## O4SiSn (space group I-4)
MACE-MPA-0 (machine-learned potential) results
volume: 18.6 Å³/atom

## Ga2La3Pb3Tl (space group P3)
DFT-PBE results
formation energy: -0.45 eV/atom

## Ga6InSb7 (space group R3m), uniaxially strained by +2% along [11-20], zero transverse strain
DFT-PBE results
mean distance to the nearest neighbour: 2.712 Å
shortest distance from Ga to its first shell of neighbours: 2.698 Å
longest distance from Ga to its first shell of neighbours: 2.737 Å

## MoReS2Se2 (space group P-6m2), +0.75% uniaxial strain along [11-20]
optB88-vdW results
volume: 19.4 Å³/atom

## CaCl2, sheet, uniaxial strain ε_yy = -1.5%, y in-plane and ⊥ shortest lattice vector
DFT (LDA) results
electron affinity: 2.75 eV

## Co2Ge6Ni (space group P-3m1)
DFT-PBE results
remark: doubtful
density of states within about 0.2 eV of the Fermi level: 0.277 states/eV per atom

## NW (space group P-62m)
DFT-PBEsol results
density: 15.23 g/cm³
mean distance to the nearest neighbour: 2.027 Å
lattice constant a: 5.072 Å
lattice constant c: 2.904 Å
mean distance from the W site to its first shell of neighbours: 2.105 Å
expt.: NW (phase not stated): density = 15940 kg/m³

## tetragonal BiFeO3, ε_biax = +4.5% in the (001) plane
rev-vdW-DF2 results
magnetic moment: 0.00 μB/atom
expt.: BiFeO3 (perovskite): saturation moment per atom = 0.01 μB (in a saturating field, 5 K, weak ferromagnetism of canted antiferromagnet, epitaxial film, SQUID magnetometry)

## AsGa2Sb (space group P3m1), ε_biax = +3% in the (0001) plane
DFT-PBE results
strain normal to the (0001) plane: -1.077 %

## Co4NiSi10 (space group R-3m), ε_biax = -4.5% in the (10-10) plane
DFT-PBE results
lattice constant a: 3.876 Å
lattice constant c: 44.44 Å
density: 5.196 g/cm³
mean distance to the nearest neighbour: 2.245 Å
shortest distance from Si to its first shell of neighbours: 2.214 Å
longest distance from Si to its first shell of neighbours: 2.775 Å

## Mg3Zn2O5 (space group I4/mmm), at 20 GPa
r2SCAN+rVV10 results
electron effective mass: 0.37 m_e

## Mg3ZnO4 (space group P-43m), -0.5% biaxial strain in the (001) plane
PET-OMat-S (machine-learned potential) results
energy relative to the unstrained cell: 0.214 meV/atom
mean in-plane stress, positive in tension: -0.586 GPa

## NbO5P (space group Cc)
DFT-PBE results
remark: doubtful: the cell's symmetry or starting geometry may have kept it from a lower structure
electron effective mass: 1.53 m_e

## C5GePb6 (space group R3)
PET-MAD-S 1.6 (machine-learned potential) results
shear modulus (Hill average): 40.81 GPa
Young's modulus (Hill average): 102.6 GPa
elastic constant C11: 131.9 GPa
elastic constant C12: 46.18 GPa
elastic constant C13: 32.25 GPa
elastic constant C33: 149.3 GPa

## GeSi (space group I-4m2), uniaxially strained by +3% along [110]
DFT-r2SCAN results
energy relative to the unstrained cell: 7.338 meV/atom
uniaxial stress, positive in tension: 3.684 GPa

## Si (space group Ia-3)
DFT-PBEsol results
bulk modulus: 92 GPa
expt.: bulk modulus = 117 GPa (Si-III (bc8), pressure derivative fixed at 5, compression)